Simulation summary

[r2SCAN] TiSi2 (space group Fddd), Co diffusion by exchange with a vacancy, starting from Co on Si's site and a vacancy of Si, whose lowest pair has Co moved to Ti's site, axes a < b < c (remark: this method missed its lab check; an upper bound): activation energy for diffusion with a frozen-in vacancy concentration = 0.46 eV
[r2SCAN] CuInP2S6-type monolayer of AgScP2S6, relaxed from a polar start, dipole pointing up (remark: the same calculation in r2SCAN+rVV10 missed its lab check; it has no polar well): vertical position of the mobile cation relative to the layer centre (positive up) = -0.001 Å
[DD-PBE0 on HSE06 geometries] m-ZrO2, vacant O site neighboring a La substitutional on Zr, charge 0, spin 1/2, on the O site with 3 Zr at a mean 2.09 Å, about C1 symmetry, nucleus: Zr with 6 O at 2.03 to 2.28 Å, with the most spin (remark: hardly checked against measurements for such a metal; the orbital term is left out, and may be large; the isotropic part lacks core polarization): b(⁹¹Zr) (axial hf coupling, A∥ = a + 2b) = -14.7 MHz
[r2SCAN] amorphous InZnO_x (In/Zn = 1/1), In atom (bonded to 5 O; 3.18 Å from the defect) at interstitial H (charge +1; as a hydroxyl; nearest metals Zn at 2.5 Å, Zn at 2.6 Å, Zn at 2.6 Å, In at 2.6 Å and In at 2.8 Å) (remark: not checked against measurements; a learned potential made the glass; without the cell's charged background, about 0.2 eV higher per unit of positive charge; with the core hole its sign may differ): In 1s XPS binding energy shift (initial-state approximation) referenced to the mean of all In sites in the defect-free film = 0.57 eV, initial-state In 1s core-level shift (CLS) from the same atom's binding energy in the pristine structure = 0.10 eV
[r2SCAN] amorphous GaZnO_x (Ga/Zn = 2/1), Ga atom (with a share of the trapped electrons; neighbours O at 1.87, 1.90 and 1.93 Å; nearest metal Ga at 2.46 Å; 3.48 Å from the defect) at an O vacancy holding one H (charge -1; as H on metal; the missing O was bonded to 2 Ga and 1 Zn; nearest metals Ga at 1.6 Å, Zn at 1.8 Å, Ga at 3.1 Å, Zn at 3.4 Å and Ga at 3.5 Å) (remark: not checked against measurements; a learned potential made the glass; metals trap two of the electrons; without the cell's charged background, about 0.2 eV higher per unit of positive charge; with the core hole its sign may differ): Ga 1s XPS binding energy shift (initial-state approximation) referenced to the mean of all Ga sites in the defect-free film = -0.23 eV, initial-state Ga 1s core-level shift (CLS) from the same atom's binding energy in the pristine structure = -0.19 eV
[LAK on r²SCAN geometries] amorphous In-Ga-Zn oxide (In:Ga:Zn = 1:2:1), In atom (neighbours O at 2.11, 2.12, 2.14 and 2.18 Å; H at 1.98 Å; nearest metal Ga at 3.18 Å; 1.98 Å from the defect) at an O vacancy holding one H (charge 0; as H on metal; the missing O was bonded to 1 In, 1 Ga and 1 Zn; nearest metals Zn at 1.7 Å, Ga at 2.0 Å, In at 2.6 Å, Ga at 3.1 Å and Ga at 3.3 Å) (remark: not checked against measurements; a learned potential made the glass; it may ionize in a larger cell; the isotropic part lacks core polarization; this form is never the stable one in HSE06): isotropic hyperfine constant A_iso of ¹¹⁵In = 1016 MHz, principal ¹¹⁵In hyperfine coupling constant of least magnitude = 990 MHz, second-strongest principal hyperfine coupling to the indium-115 nucleus = 992 MHz, principal ¹¹⁵In hyperfine coupling constant of greatest magnitude = 1065 MHz
[r2SCAN] monoclinic HfO2 (space group P21/c), Si on Hf's site next to a vacancy of O, on the O site with 3 Hf neighbours at a mean 2.08 Å, net spin 1 μB at charge +1 and 0 μB at charge 0, in a metastable form at charge 0 (remark: one charge is never the lowest (negative U); such barriers missed their lab check, and real ones can be far lower): classical activation energy for electron capture at charge +1, from the CC diagram = 0.02 eV, Marcus barrier for electron capture in charge state +1 = 0.06 eV
[rev-vdW-DF2//r²SCAN+rVV10] Ru(10-10) at a terrace loading of 1.1 F/nm², etch step *RuF4 + *F → RuF5(g) (the Ru is an adatom, and takes F from the terrace), 0.92 nm² cell (remark: not checked against measurements; its electronic state is in doubt; other bonds change too; r2SCAN+rVV10's magnetism here may be an artefact; the open-shell product is less sure): overall energy barrier, desorption included (largest energy rise from any state to any later state) = 6.15 eV
[r²SCAN ΔSCF on r²SCAN+rVV10 geometries] clean TiN(100) slab, C atom (in CO; bonded to O, and to Ti of the surface) of the adsorbed product of the step CCTBA → CO* + C11H10Co2O5* (CCTBA dissociates at its Co-C bond), coverage 0.86 per nm² (remark: not checked against measurements; the product may have lower forms): core-level C 1s binding-energy shift (relative to C bonded to O and Co in gaseous CCTBA, a mean over 6 such atoms, after adding the adsorbate-free surface's work function) = -4.60 eV, initial-state part of the C 1s shift (relative to C bonded to O and Co in gaseous CCTBA, a mean over 6 such atoms, after adding the adsorbate-free surface's work function) = -1.22 eV, final-state (screening) part of the C 1s shift (relative to C bonded to O and Co in gaseous CCTBA, a mean over 6 such atoms, after adding the adsorbate-free surface's work function) = -3.38 eV
[RPBE//r²SCAN+rVV10] α-cristobalite SiO2(101) surface with a single-silanol density of 4.9 nm⁻², reaction O-H* + V(NEtMe)4 → O-V(NEtMe)3* + HNEtMe (first ligand exchange), 1.63 nm² cell (remark: r2SCAN+rVV10 missed its lab check on barriers; a barrierless path may exist; a higher saddle may lie on the way; the saddle covers only a later part of the step): activation energy (largest minimum-to-saddle rise) = 0.40 eV, apparent barrier referenced to separated reactants = 0.76 eV
[HSE06] indium dangling bond with two P neighbours and one O neighbour plus an added Cl atom, near an Al2O3/InP(001) (In-terminated) interface, 0.3 Å into the InP from interface 2, the lower cation-terminated (001) face of InP against Al2O3 (remark: one site in one model; the site was built around H, so may be tight; a lower structure may be missing; the passivant also bonds to other atoms; not checked against measurements): energy gain on capture of a free Cl atom (positive if bound) without change of the charge state 0 = 3.67 eV
[r2SCAN] amorphous Ga-Zn oxide (Ga:Zn = 1:5), Zn atom (bonded to 4 O at 1.87 to 2.11 Å), defect-free, quenched sample 5 (remark: such values missed their lab check; a learned potential made the glass): C_Q (e²qQ/h) of ⁶⁷Zn = 24.6 MHz, asymmetry parameter of the nuclear quadrupole interaction = 0.59
[ωB97M-V//ωB97X-D3(BJ)] intermediate complex in the ligand exchange TiH3I + BH3 → TiH4 + BH2I in the gas phase, singlet, with both the old and the new bonds (remark: not checked against measurements): relative enthalpy at 298 K (vs. separated reactants) = -97.7 kJ mol⁻¹
[HSE06 on r²SCAN geometries] amorphous InGaZnO_x (In/Ga/Zn molar ratio 4/1/1), Ga atom (bonded to 4 O; 3.18 Å from the defect) at interstitial H (charge -1; as a hydroxyl; nearest metals Zn at 2.4 Å, In at 2.7 Å, In at 3.1 Å, Ga at 3.1 Å and Ga at 3.2 Å) (remark: such values missed their lab check; a learned potential made the glass; it may ionize in a larger cell; metals trap two of the electrons, and in HSE06 such forms are almost never as stable as charge +1; includes a lasting rearrangement of the glass): ⁷¹Ga quadrupolar coupling constant C_Q = 17.8 MHz
[r²SCAN on r²SCAN+rVV10 geometries] bare Si(111) reconstructed 2×2 with adatoms and rest atoms, O atom (bonded to C, and to Si of the surface) of intact adsorbed acetic acid, coverage 0.65 per nm² (remark: the real surface's full reconstruction is left out; at best metastable, as a reacted form is lower; a bond of the surface opens): Bader charge on O in the ground state = -1.39 e, Bader charge of O with the core hole (hole charge included) = -0.83 e, Bader electron gain ΔN of the adsorbate in response to core ionization (overestimates the transferred charge) = 0.34
[LAK on r²SCAN geometries] AlAs (F-43m) with S on 3.12% of the As sites (6.8×10²⁰ cm⁻³), periodic array of neutral dopants, at the undoped r2SCAN lattice, no spin-orbit coupling (remark: not checked against measurements): Fermi level position above the conduction band edge of the undoped host in the rigid-band approximation (RBA) at the same electron count = 0.301 eV, DOS(EF) of the pristine host under equivalent rigid-band electron doping = 3.9e+21 per eV per cm³
[PBEsol ΔSCF on r²SCAN+rVV10 geometries] amorphous InGaZnO4 with 6.9 OH per nm², C atom (in C4H11O3Si; bonded to 3 H and C; one of 2 alike) of the adsorbed product of the step O-Si(OEt)3* + H2O → O-Si(OH)(OEt)2* + EtOH (earlier: Si(OEt)4 binds at O-H and loses OEt as EtOH), coverage 0.86 per nm² (remark: not checked against measurements; one small patch, and a learned potential made the glass; the surface is metastable, as it has a lower form; the product may have lower forms): C 1s core-level shift (CLS) relative to C bonded to 3 H and C in gas-phase Si(OEt)4 = -1.37 eV
[r²SCAN with HSE06 band edges] cubic BP, Cd substitutional on B, with the pure elements as reservoirs (remark: not converged with the cell's size; not checked against measurements): defect formation energy with EF halfway between the VBM and CBM = 5.50 eV, favored charge state for the Fermi level at the gap center = -1 e
[HSE06-D3(BJ)//r²SCAN+rVV10] Cl-covered Si(110), neutral S atom on Si's site, 1.25 nm² cell (remark: r2SCAN+rVV10 missed its lab check; includes a rearrangement of the surface; includes the strain of a crowded layer; its electronic state is in doubt; the dopant has lost some of that site's bonds): segregation energy from the sixth atomic layer to the third atomic layer, negative if favourable = 0.01 eV
[RPBE on r²SCAN geometries] TaC (space group Fm-3m), V on Ta's site (remark: not checked against measurements): heat of solution of vanadium (references: bulk V and bulk Ta) = 0.48 eV
[harmonic transition-state theory on rev-vdW-DF2] *HCOOH → *COOH + *H on Ir(111) predosed with chlorine to 7.8 atoms nm⁻², 1.03 nm² cell (remark: this method missed its lab check on clean surfaces' barriers; the layer rearranges into a higher form than its reference, and a lower one may exist; the search may have missed a lower arrangement of the layer): log10 of the forward rate constant in s⁻¹ at 200 °C = 4.7, log10 of the forward rate constant in s⁻¹ at 300 °C = 5.6, log10 of the forward rate constant in s⁻¹ at 400 °C = 6.3, log10 kb (s⁻¹ per site, unit coverages) at 300 °C = 5.1, log10(sr) at 300 °C, with sr the reactive sticking coefficient without blocking by the layer = -7.6
[HSE06] cation-codoped polar orthorhombic HfO2 containing Y (12.5% of cation sites) and W (6.25% of cation sites), stress-free, one quasi-random Hf26Y4W2O64 cell (remark: not checked against measurements): arithmetic mean of the Voigt and Reuss bulk moduli = 182 GPa, GH = 99 GPa
[HSE06] Cl adatom adsorbed above the outer Se atomic plane of free-standing monolayer Janus 2H-MoSSe (remark: a charge is only barely stable; such values missed their lab check): (+/0) CTL above the VBM = 0.08 eV, (+/0) CTL below the CBM = 2.02 eV, ε(+1/0) vs. vacuum = -5.99 eV
[r²SCAN+rVV10] α-PbO2-type TiO2 with 1 Mg for Ti and 1 W for Ti in 16 formula units, lowest arrangement found, stress-free, space group P1 (remark: not checked against measurements; the α-PbO2-type cell's phonons weren't tested): mean magnesium–ligand distance = 2.049 Å, ECN of Mg = 5.9, mean titanium–ligand distance = 1.937 Å, ECN of Ti = 5.4, mean tungsten–ligand distance = 1.890 Å, ECN of W = 5.4